DFT results

At the r2SCAN+U level, orthorhombic KVO(PO<sub>4</sub>) (space group P2<sub>1</sub>2<sub>1</sub>2<sub>1</sub>, #19) (remark: without LO-TO splitting) shows an ω<sub>max</sub>(Γ) of 1148 cm^-1.